First-principles data

According to PBEsol, Cd4HgSe2Te3 (R3m) has a volume per atom of 31.8 Å^3/atom.
At the LDA level, NbSiSe (P4/nmm) shows an electronic DOS in a window of about ±0.2 eV centered on the Fermi energy of 0.448 states/eV per atom.
At the r2SCAN level, a (110)-oriented surface of Y3AuZn2 (P4/mmm) (5.0 Å film) shows a work function φ of 3.40 eV.
At the LDA level, a (110)-oriented surface of PtPd8As2 (C2/m) (3.8 Å film) shows a work function φ of 4.94 eV.
According to HSE06, a (001)-oriented surface of monoclinic wolframite-type CuWO4 (P2/c) (7.5 Å film) (remark: not the ground state) has an average nearest-neighbour interatomic distance of 1.806 Å, a film thickness measured between the outermost atomic centers of 7.485 Å and a minimum atomic pair distance r_min of 1.702 Å.
According to optB88-vdW, a neutral F vacancy in LaRhPF (P4/nmm) (32-atom cell) has an electronic DOS in a window of about ±0.4 eV centered on the Fermi energy of 0.538 states/eV per atom.
At the mBJ level, Ca3MgSO3 (Amm2) (remark: doubtful) shows a conduction-band effective mass of 0.75 mₑ.
At the LDA level, a (001)-oriented surface of IrB2 (Pmmn) (8.0 Å film) shows a work function φ of 4.71 eV.
At the r2SCAN+D3(BJ) level, neutral antisite Te on the Ti sublattice (next to 6 Se) in Hf3Ti2Se9Te (P3m1) (45-atom cell, from the pure elements) shows an energy of formation of 3.87 eV.
According to optB88-vdW, Ta substituting for Zr (next to 6 P) in Zr4P3S (R-3m) (1 in 16) (remark: doubtful: the cells may differ in a second way, such as a distortion that only some of them made, so their differences needn't come from the stated change) has an electronic DOS in a window of about ±0.4 eV centered on the Fermi energy of 0.444 states/eV per atom.
According to LDA, Zn substituting for In in CuInSiTe4 (I-4) (1 in 5) has a substitution energy of 0.25 eV.
At the r2SCAN+SOC level, the (11-20) surface of SrZnGa (P63/mmc) (6.8 Å film) (remark: doubtful) shows an electronic DOS in a window of about ±0.2 eV centered on the Fermi energy of 0.725 states/eV per atom.
At the LDA level, a (11-20)-oriented surface of ScInSe2 (R-3m) (7.7 Å film) (remark: doubtful: it includes the strain energy of another functional's geometry) shows an E_surf of 0.67 J m⁻².
At the PBEsol level, the (110) surface of V3S4 (C2/m) (9.2 Å film) (remark: not the ground state) shows an electronic DOS in a window of about ±0.2 eV centered on the Fermi energy of 0.667 states/eV per atom, a near-EF spin polarization of 24.53 % and a largest local magnetic moment (spin contribution) of 1.323 μB.
According to PBEsol, a (100)-oriented surface of Ca2AlF8 (C2/m) (4.4 Å film) has a work function φ of 6.82 eV.
According to HSE06, a neutral Al vacancy in Na3AlAs2 (Ibam) (48-atom cell) has a computed widest DOS gap near the Fermi level EF of 0.461 eV, a computed energy separation between the highest filled and lowest empty states of 0.461 eV, a M_tot per cell of 3 μB and a largest local magnetic moment (spin contribution) of 0.347 μB.
At the r2SCAN level, a (001) film of ScVSb (about 13 Å thick (on the ordered crystal's own axes)) shows an electronic DOS in a window of about ±0.2 eV centered on the Fermi energy of 0.719 states/eV per atom.
At the WC level, NaGaSe2 (I-42d) shows a harmonic average of the effective mass of holes over crystal directions of 0.449 mₑ.
According to rigid-ion Morse (force field), the (010) surface of Li2TiO3 (C2/c) (8.6 Å film) has an E_surf of 2.11 J m⁻².
According to PET-MAD-S 1.6+D3(BJ) (machine-learned potential), HgZn4S3Se2 (Imm2) has a volume per atom of 21.7 Å^3/atom.
At the r2SCAN level, a neutral missing Mg atom (site 1 of 2) in Mg2Pb2SnS5 (R3m) (30-atom cell, from the pure elements) shows an energy of formation of 3.16 eV.
According to LDA, RbCdIrCl6 (P312) has a conduction-band effective mass of 3.32 mₑ.
At the HSE06 level, P incorporated on the Te sublattice (site 1 of 2) in Mg2Cd2SeTe3 (Pmm2) (1 in 12) shows a computed widest DOS gap near the Fermi level EF of 2.023 eV and a computed energy separation between the highest filled and lowest empty states of 0.000 eV.
According to MS1, K3NaAu2Bi2 (Pm) (remark: doubtful: it includes the strain energy of another functional's geometry) has a ΔHf of -0.42 eV per atom.